Simulation summary

We ran r2SCAN shifted to the HSE06 gap on Cu2KH3P2O8F2 (C2/m, monoclinic) and found that its n (E ∥ c, λ = 589 nm) is 1.56, its nb(589 nm) is 1.60 and its n(589 nm) for E ⊥ bc is 1.63.